When the (31-41) twin in hcp Hf is calculated with r2SCAN (remark: not checked against measurements), the work of separation (W$_{sep}$) is 3.32 J m-2.